Q: What does HSE06 hybrid DFT give for a (11-20)-oriented film of ordered GaP0.5Sb0.5 (about 8 Å thick ({110} on the underlying cubic axes), with Bi for the outermost Sb)?
A: The calculated smallest direct gap is 1.820 eV.

Task: estimate the DFT (PBE) result for hafnium incorporated on the antimony sublattice (HfSb) (site 1 of 2) in a sheet of Bi2Sb2S3Te3 (1 in 4).
Answer: substitution energy -2.40 eV

Q: What does HSE06 hybrid DFT give for a sheet of GeBiSbTe4 (space group R3m) (1 layer) (remark: doubtful)?
A: The ionization energy is 4.66 eV.

Q: What does DFT (PBEsol) give for GaFe3O6 (space group R3)?
A: The volume is 9.2 Å³/atom.